DFT results

NHN adsorbed on Ir(100) by rev-vdW-DF2 → smallest bond length between N of the adsorbate and Ir of the surface 1.99 angstrom, N–N bond length in the adsorbate 1.42 angstrom, adsorbate N–H bond length 1.03 angstrom